## monazite-type CeVO₄ (space group P2₁/c, no. 14)
r2SCAN+U results
remark: the magnetic order is undecided
total magnetic moment per atom: 0.17 μ_B/atom

## Sc₂ReAl (space group Fm-3m, no. 225)
DFT-r2SCAN results
total magnetic moment per atom: 0.00 μ_B/atom

## Pt2Hf3O10 (space group C2/m)
r2SCAN0 results
total magnetic moment per atom: 0.00 μ_B/atom

## La₂BiO₂ (space group I4/mmm, no. 139)
DFT-r2SCAN results
total magnetic moment per atom: 0.00 μ_B/atom

## In₂SbTe (space group R-3m, no. 166)
DFT-r2SCAN results
total magnetic moment per atom: 0.00 μ_B/atom

## Mg3BeS4 (space group R3m)
DFT-r2SCAN results
total magnetic moment per atom: 0.00 μ_B/atom

## Cs₂CuVTe₃S (space group Pbcm, no. 57)
DFT-r2SCAN results
total magnetic moment per atom: 0.00 μ_B/atom

## Tl₂ZrTa₂WO₁₁ (space group C2/c, no. 15)
DFT-r2SCAN results
total magnetic moment per atom: 0.00 μ_B/atom

## Nd₃Bi₂O₂ (space group I4/mmm, no. 139)
r2SCAN+rVV10 results
remark: 4f moments left out
total magnetic moment per atom: 0.00 μ_B/atom

## AgMgBe₂AlTe₅ (space group C2, no. 5)
r2SCAN+rVV10 results
total magnetic moment per atom: 0.00 μ_B/atom

## ordered Sn₀.₇₅Ge₀.₂₅O₂ (space group Immm, no. 71)
DFT-r2SCAN results
total magnetic moment per atom: 0.00 μ_B/atom

## CaReB₄ (space group Pbam, no. 55)
DFT-r2SCAN results
total magnetic moment per atom: 0.00 μ_B/atom